Simulation summary

r²SCAN gives the (20-21) facet of CaNi2Zn3 (P6/mmm, hexagonal) (ISPIN = 1) a work function φ of 3.54 eV.
r²SCAN gives the (321) surface of WGa4 (Im-3m) a work function φ of 4.29 eV.
r²SCAN predicts that the (131) facet of LaSnGe (Cmcm, orthorhombic) has a work function φ of 3.43 eV.
r²SCAN predicts that the (001) facet of UHf3C4 (C2/m, monoclinic) has a work function φ of 2.39 eV.
r²SCAN predicts that the (120) facet of Nb2MoCN2 (Amm2, orthorhombic) has a work function φ of 4.09 eV.
r²SCAN gives the (201) facet of Ni3Sn (Pmmn, orthorhombic) (ISPIN = 1) a work function φ of 4.69 eV.
r²SCAN predicts that the (10-14) facet of Ni3Ga2Si3 (R-3m, rhombohedral) (ISPIN = 1) has a work function φ of 4.61 eV.
r2SCAN+rVV10 predicts that the (011) facet of Zr3InN (Cmcm, orthorhombic) has a work function φ of 3.71 eV.